DFT results

| Formula | Space group | Case | Functional | Result |
|---|---|---|---|---|
| Cs3P11 | R32 | - | r²SCAN | calculated Kane energy parameter of the lowest vertical band-to-band transition 0.25 eV |
| KHgScS₃ | #11 | gap: HSE06, wavelength: 589, thickness: 500 | r2SCAN+rVV10 | calculated Kane energy parameter of the lowest vertical band-to-band transition 0.00 eV |
| SrMgSi | #62 | - | r²SCAN | calculated Kane energy parameter of the lowest vertical band-to-band transition 0.00 eV; calculated absorption onset relative to the band gap 0.48 eV |
| Li₃YBi₂Se₂S₄ | #164 | - | r2SCAN+D4 | calculated Kane energy parameter of the lowest vertical band-to-band transition 0.66 eV; calculated absorption onset relative to the band gap 0.47 eV |
| Ba3ONBr | P3m1 | - | r2SCAN+rVV10 | calculated Kane energy parameter of the lowest vertical band-to-band transition 0.01 eV; calculated absorption onset relative to the band gap 0.52 eV |
| HfTiS4 | P-3m1 | - | r2SCAN+D4 | calculated Kane energy parameter of the lowest vertical band-to-band transition 1.54 eV |
| Hg₄SbCl₅ | #1 | - | r2SCAN+rVV10 | calculated Kane energy parameter of the lowest vertical band-to-band transition 3.90 eV |
| ordered GeI₀.₅Cl₁.₅ | #6 | gap: HSE06, wavelength: 589, thickness: 500 | r²SCAN | calculated Kane energy parameter of the lowest vertical band-to-band transition 2.24 eV |